crystal; space group; case; method; calculated band gap [eV]
ZrPt2Si2; P4/nmm; -; optPBE-vdW; 0.00
(0001) rhombohedral Sc4Ir2Rh surface; R-3m, #166; 21.9 Å thick; HSE12s; 0.00